Simulation summary

[r2SCAN with spin–orbit coupling] MgCd₂Se₃ (Imm2), mobile holes (h⁺): Seebeck coefficient at 900 K and a carrier concentration of 1e+18 cm⁻³ = 712 μV/K, Seebeck coefficient at 900 K and a carrier concentration of 1e+19 cm⁻³ = 515 μV/K, Seebeck coefficient at 900 K and a carrier concentration of 1e+20 cm⁻³ = 320 μV/K, Seebeck coefficient at 900 K and a carrier concentration of 1e+21 cm⁻³ = 150 μV/K
[r2SCAN with spin–orbit coupling] Ca₅MgSe₆ (C2/m), mobile holes (h⁺): Seebeck coefficient at 900 K and a carrier concentration of 1e+18 cm⁻³ = 644 μV/K, Seebeck coefficient at 900 K and a carrier concentration of 1e+19 cm⁻³ = 446 μV/K, Seebeck coefficient at 900 K and a carrier concentration of 1e+20 cm⁻³ = 254 μV/K, Seebeck coefficient at 900 K and a carrier concentration of 1e+21 cm⁻³ = 104 μV/K
[HSE06 with spin–orbit coupling] InGa2AlS6 (C2/c), electrons: Seebeck coefficient at 900 K and a carrier concentration of 1e+18 cm⁻³ = -548 μV/K, Seebeck coefficient at 900 K and a carrier concentration of 1e+19 cm⁻³ = -356 μV/K, Seebeck coefficient at 900 K and a carrier concentration of 1e+20 cm⁻³ = -196 μV/K, Seebeck coefficient at 900 K and a carrier concentration of 1e+21 cm⁻³ = -73 μV/K
[r2SCAN with spin–orbit coupling] ScInO₃ (Pnma), mobile holes (h⁺): Seebeck coefficient at 900 K and a carrier concentration of 1e+18 cm⁻³ = 769 μV/K, Seebeck coefficient at 900 K and a carrier concentration of 1e+19 cm⁻³ = 570 μV/K, Seebeck coefficient at 900 K and a carrier concentration of 1e+20 cm⁻³ = 374 μV/K, Seebeck coefficient at 900 K and a carrier concentration of 1e+21 cm⁻³ = 194 μV/K
[HSE06 with spin–orbit coupling] Y₂MgF₈ (C2/m), mobile holes (h⁺) (remark: The holes are so heavy that they may hop rather than move in bands, which the calculation assumes): Seebeck coefficient at 900 K and a carrier concentration of 1e+18 cm⁻³ = 871 μV/K, Seebeck coefficient at 900 K and a carrier concentration of 1e+19 cm⁻³ = 672 μV/K, Seebeck coefficient at 900 K and a carrier concentration of 1e+20 cm⁻³ = 474 μV/K, Seebeck coefficient at 900 K and a carrier concentration of 1e+21 cm⁻³ = 274 μV/K
[r2SCAN with spin–orbit coupling] HgAl₂S₄ (I4̄), n-type conduction: Seebeck coefficient at 900 K and a carrier concentration of 1e+18 cm⁻³ = -489 μV/K, Seebeck coefficient at 900 K and a carrier concentration of 1e+19 cm⁻³ = -295 μV/K, Seebeck coefficient at 900 K and a carrier concentration of 1e+20 cm⁻³ = -134 μV/K
[HSE06 with spin–orbit coupling] Y₂BeO₄ (Pnma), mobile holes (h⁺): Seebeck coefficient at 900 K and a carrier concentration of 1e+18 cm⁻³ = 818 μV/K, Seebeck coefficient at 900 K and a carrier concentration of 1e+19 cm⁻³ = 619 μV/K, Seebeck coefficient at 900 K and a carrier concentration of 1e+20 cm⁻³ = 422 μV/K, Seebeck coefficient at 900 K and a carrier concentration of 1e+21 cm⁻³ = 231 μV/K
[r2SCAN with spin–orbit coupling] Sr₃Si₂B₆O₁₆ (P1̄), mobile holes (h⁺) (remark: The holes are so heavy that they may hop rather than move in bands, which the calculation assumes): Seebeck coefficient at 900 K and a carrier concentration of 1e+18 cm⁻³ = 830 μV/K, Seebeck coefficient at 900 K and a carrier concentration of 1e+19 cm⁻³ = 631 μV/K, Seebeck coefficient at 900 K and a carrier concentration of 1e+20 cm⁻³ = 433 μV/K, Seebeck coefficient at 900 K and a carrier concentration of 1e+21 cm⁻³ = 232 μV/K
[HSE06 with spin–orbit coupling] CaBi₄S₇ (Cm), mobile holes (h⁺): Seebeck coefficient at 900 K and a carrier concentration of 1e+18 cm⁻³ = 588 μV/K, Seebeck coefficient at 900 K and a carrier concentration of 1e+19 cm⁻³ = 492 μV/K, Seebeck coefficient at 900 K and a carrier concentration of 1e+20 cm⁻³ = 301 μV/K, Seebeck coefficient at 900 K and a carrier concentration of 1e+21 cm⁻³ = 126 μV/K
[HSE06 with spin–orbit coupling] Ti(PO₄)F (C2/c), n-type conduction: Seebeck coefficient at 900 K and a carrier concentration of 1e+18 cm⁻³ = -816 μV/K, Seebeck coefficient at 900 K and a carrier concentration of 1e+19 cm⁻³ = -617 μV/K, Seebeck coefficient at 900 K and a carrier concentration of 1e+20 cm⁻³ = -419 μV/K, Seebeck coefficient at 900 K and a carrier concentration of 1e+21 cm⁻³ = -225 μV/K
[r2SCAN with spin–orbit coupling] AgBSe₂ (I4̄2d), n-type conduction: Seebeck coefficient at 900 K and a carrier concentration of 1e+18 cm⁻³ = -567 μV/K, Seebeck coefficient at 900 K and a carrier concentration of 1e+19 cm⁻³ = -372 μV/K, Seebeck coefficient at 900 K and a carrier concentration of 1e+20 cm⁻³ = -202 μV/K, Seebeck coefficient at 900 K and a carrier concentration of 1e+21 cm⁻³ = -123 μV/K
[r2SCAN with spin–orbit coupling] CaO₂ (C2/c), mobile holes (h⁺): Seebeck coefficient at 900 K and a carrier concentration of 1e+18 cm⁻³ = 745 μV/K, Seebeck coefficient at 900 K and a carrier concentration of 1e+19 cm⁻³ = 547 μV/K, Seebeck coefficient at 900 K and a carrier concentration of 1e+20 cm⁻³ = 353 μV/K, Seebeck coefficient at 900 K and a carrier concentration of 1e+21 cm⁻³ = 184 μV/K
[r2SCAN with spin–orbit coupling] ordered inverse spinel MgGa₂O₄ (P4₁22), n-type conduction: Seebeck coefficient at 900 K and a carrier concentration of 1e+18 cm⁻³ = -484 μV/K, Seebeck coefficient at 900 K and a carrier concentration of 1e+19 cm⁻³ = -289 μV/K, Seebeck coefficient at 900 K and a carrier concentration of 1e+20 cm⁻³ = -118 μV/K
[r2SCAN with spin–orbit coupling] Ag₃AsS₄ (Pmn2₁), mobile holes (h⁺) (remark: The undoped crystal's own electrons and holes change the coefficient by 10 μV/K or more up to 10¹⁹ per cm³ at 900 K, and the second set's often at heavier doping and lower temperature too. Those values hang on the gap, and on giving electrons and holes the same relaxation time. r2SCAN usually makes a gap too narrow. HSE06 gives these bands a gap of 1.56 eV): Seebeck coefficient at 900 K and a carrier concentration of 1e+18 cm⁻³ = 101 μV/K, Seebeck coefficient at 900 K and a carrier concentration of 1e+19 cm⁻³ = 533 μV/K, Seebeck coefficient at 900 K and a carrier concentration of 1e+20 cm⁻³ = 352 μV/K, Seebeck coefficient at 900 K and a carrier concentration of 1e+21 cm⁻³ = 167 μV/K
[r2SCAN with spin–orbit coupling] Hf₂TiO₆ (P4₂/mnm), n-type conduction: Seebeck coefficient at 900 K and a carrier concentration of 1e+18 cm⁻³ = -878 μV/K, Seebeck coefficient at 900 K and a carrier concentration of 1e+19 cm⁻³ = -679 μV/K, Seebeck coefficient at 900 K and a carrier concentration of 1e+20 cm⁻³ = -481 μV/K, Seebeck coefficient at 900 K and a carrier concentration of 1e+21 cm⁻³ = -281 μV/K
[r2SCAN with spin–orbit coupling] ZrTi₂Ni₂Pd₂As₄ (Pm), mobile holes (h⁺) (remark: The undoped crystal's own electrons and holes change the coefficient by 10 μV/K or more up to 10²⁰ per cm³ at 300 K, up to 10²¹ at 600 K and up to 10²¹ at 900 K, and the second set's often at heavier doping and lower temperature too. Those values, of which some even have their sign reversed, hang on the overlap, and on giving electrons and holes the same relaxation time. r2SCAN can close a real gap): Seebeck coefficient at 900 K and a carrier concentration of 1e+18 cm⁻³ = -1 μV/K, Seebeck coefficient at 900 K and a carrier concentration of 1e+19 cm⁻³ = 0 μV/K, Seebeck coefficient at 900 K and a carrier concentration of 1e+20 cm⁻³ = 4 μV/K, Seebeck coefficient at 900 K and a carrier concentration of 1e+21 cm⁻³ = 33 μV/K